{"formula": "O vacancy–F complex in the interface region of SiO2 on 4H-SiC(11-20)", "case": "0.6 Å deep in a-SiO2, measured from interface 1", "xc": "TASK", "remark": "one site in one model; shallow levels aren't counted", "trap charge state in equilibrium with E_F at E_v of 4H-SiC [e]": 1, "stable charge state at the CBM of 4H-SiC [e]": -1}